{"formula": "Mg9InSn2", "sg": "P4/mmm", "xc": "GGA-PBEsol", "density of states N(E) averaged over approximately E_F ± 0.4 eV [states/eV per atom]": 0.390}
{"formula": "Pt3Cu4", "sg": "R3", "xc": "HSE03", "density of states N(E) averaged over approximately E_F ± 0.4 eV [states/eV per atom]": 0.473}
{"formula": "V3Pd4", "sg": "P6/mmm", "case": "neutral vanadium on the Pd site (14-fold site), periodic cell with 28 atoms", "xc": "r²SCAN+SOC", "density of states N(E) averaged over approximately E_F ± 0.4 eV [states/eV per atom]": 0.873}
{"formula": "Sc2HfIr9", "sg": "P4/mmm", "case": "neutral Sc vacancy, 24-atom cell", "xc": "GGA-PBEsol", "density of states N(E) averaged over approximately E_F ± 0.4 eV [states/eV per atom]": 0.880}
{"formula": "CaYSe2", "sg": "P4/mmm", "xc": "GGA-PBEsol", "density of states N(E) averaged over approximately E_F ± 0.4 eV [states/eV per atom]": 0.290}
{"formula": "Sc4Au2CuGa", "sg": "R-3m", "xc": "HSE", "density of states N(E) averaged over approximately E_F ± 0.4 eV [states/eV per atom]": 0.484}
{"formula": "Y2CrFe", "sg": "R3m", "case": "Mn substituting for Cr, 1 in 7", "xc": "r²SCAN+rVV10", "density of states N(E) averaged over approximately E_F ± 0.4 eV [states/eV per atom]": 0.977}
{"formula": "ScCu5Sn2", "sg": "P4/mmm", "case": "neutral Cu vacancy (VCu) (13-fold site), periodic cell with 32 atoms", "xc": "HSE", "density of states N(E) averaged over approximately E_F ± 0.4 eV [states/eV per atom]": 0.245}
{"formula": "NbW2S3Se3", "sg": "P3m1", "case": "neutral Se vacancy (site 1 of 3), 36-atom cell", "xc": "HSE", "density of states N(E) averaged over approximately E_F ± 0.4 eV [states/eV per atom]": 0.106}
{"formula": "Ca2Cu3Ga", "sg": "P63/mmc", "case": "neutral Ga vacancy, 36-atom cell", "xc": "HSE", "density of states N(E) averaged over approximately E_F ± 0.4 eV [states/eV per atom]": 0.369}
{"formula": "NbW3Mo2", "sg": "P4/mmm", "case": "vanadium substituting for W (next to 8 W), 1 in every 12 substituted", "xc": "r²SCAN", "density of states N(E) averaged over approximately E_F ± 0.4 eV [states/eV per atom]": 0.452}
{"formula": "W2MoSiC4", "sg": "P3m1", "case": "B substituting for C (BC) (next to 3 Mo and 1 W), 1 in every 16 substituted", "xc": "v2-sregTM", "density of states N(E) averaged over approximately E_F ± 0.4 eV [states/eV per atom]": 0.472}
{"formula": "ZrRh3Zn2", "sg": "P-3m1", "case": "neutral Rh on the Zn site (RhZn) (site 3 of 3), periodic cell with 36 atoms", "xc": "GGA-PBEsol", "density of states N(E) averaged over approximately E_F ± 0.4 eV [states/eV per atom]": 0.479}
{"formula": "BaAgAlGe2", "sg": "I-4m2", "case": "neutral Al on the Ag site (AlAg), periodic cell with 25 atoms", "xc": "HSE", "density of states N(E) averaged over approximately E_F ± 0.4 eV [states/eV per atom]": 0.306}
{"formula": "CaMo6S8", "sg": "R-3", "case": "I substituting for S (IS) (next to 1 Ca and 3 Mo), doped with 6.25% iodine", "xc": "r²SCAN", "density of states N(E) averaged over approximately E_F ± 0.4 eV [states/eV per atom]": 0.421}
{"formula": "Pd3Au2Mg", "sg": "Cmmm", "xc": "r²SCAN", "density of states N(E) averaged over approximately E_F ± 0.4 eV [states/eV per atom]": 0.411}